Calculated properties

At the ωB97X-D3(BJ) level, gaseous CoI⁻ (quartet, anion of: cobalt monoiodide) (remark: a ground state's spin is unsure) shows a distance between the cobalt and iodine atoms of 2.568 Å.